{"formula": "barium tin lead oxide Ba2SnPbO6", "sg": "P4/mmm", "xc": "MACE-MPA-0 (machine-learned potential)", "bulk modulus [GPa]": 117}
{"formula": "tungsten platinum telluride WPtTe4", "sg": "P2/m", "xc": "rVV10", "bulk modulus [GPa]": 45}
{"formula": "Hg7SSe6", "sg": "Imm2", "xc": "Stillinger-Weber (force field)", "bulk modulus [GPa]": 54}
{"formula": "MgZnO2", "sg": "Cm", "xc": "PBE", "bulk modulus [GPa]": 122}
{"formula": "intermetallic FePtPd3Ni3", "sg": "P-4m2", "xc": "EAM (force field)", "bulk modulus [GPa]": 175}
{"formula": "cadmium magnesium telluride CdMg3Te4", "sg": "Cm", "xc": "PET-OMat-S (machine-learned potential)", "bulk modulus [GPa]": 35}
{"formula": "Cr2Nb2CN", "sg": "P4mm", "xc": "PET-OMat-S (machine-learned potential)", "bulk modulus [GPa]": 252}
{"formula": "niobium tantalum oxide NbTaO4", "sg": "Cmmm", "xc": "PET-OMat-S (machine-learned potential)", "bulk modulus [GPa]": 232}